Computed values

* CrSnAsO6 [No. 102], 600 K: r2SCAN+U phononic part of the thermal conductivity for heat flow along the crystallographic a axis 11 W/mK, lattice thermal conductivity κl in the b direction 11 W/mK, c-axis lattice thermal conductivity 13 W/mK
* SrSi6N8 [Imm2], at 600 K: DFT-r2SCAN phonon thermal conductivity (κph) 7.3 W/mK, κL (isotopically pure) 7.4 W/mK, lattice thermal conductivity at a crystallite size of 100 nm 5.9 W/mK, thermal diffusivity of the lattice 2.5 mm²/s, heat capacity at constant volume (Cv) 2.96 MJ/(m³ K), mode-heat-capacity-weighted average anharmonic linewidth as a percentage of frequency 1.8